Simulation summary

monoclinic Al3GaP3Sb (space group Cm, monoclinic) (at 2 GPa) was studied in HSE06 (remark: without LO-TO splitting), where its highest Γ-point phonon frequency equals 442 cm^-1. Within r2SCAN, RaP2O6 (space group P-31m) is found to have a formation energy from the elements of -2.43 eV/atom. monoclinic ZnAgKS2 (space group P2/c, monoclinic) was studied in AM05, where its mh* (harmonic average over directions) equals 0.559 m0. Within r2SCAN, tetragonal ZnMg2O3 (space group I4/mmm, tetragonal) (at 8 GPa) is found to have a calculated VBM–CBM gap of 3.37 eV. trigonal ZnBa2F6 (space group P-3m1, trigonal) was studied in PBEsol, where its formation energy from the elements equals -3.36 eV/atom. rhombohedral GaScN2 (space group R-3m, rhombohedral) (+1.6% uniaxial strain along [11-20]) was studied in r2SCAN, where its volume equals 10.5 Å³/atom. trigonal Sc2ZnGeO6 (space group P-3m1, trigonal) was studied in r2SCAN+D3(BJ), where its volume equals 11.7 Å³/atom. trigonal Zr2Hf3S6Se4 (space group P3m1, trigonal) (at 2 GPa) was studied in HSE06+D3(BJ), where its lowest zone-centre optic mode frequency (negative when imaginary) equals 20.39 cm^-1.